First-principles data

Within LAK on r2SCAN geometries, an In atom (bonded to 5 O; to 6 O without the defect; 2.45 Å from the defect) at an O vacancy holding one H (charge +1; as H on metal; the missing O was bonded to 1 In, 1 Ga and 2 Zn; nearest metals Ga at 1.9 Å, Zn at 2.3 Å, Zn at 2.4 Å, In at 2.5 Å and Zn at 3.2 Å) in amorphous InGaZnO$_{4}$ (remark: such values missed their lab check, which had only other elements; a learned potential made the glass) is found to have a ¹¹⁵In quadrupole coupling C_Q (eQV_zz/h) of -254 MHz.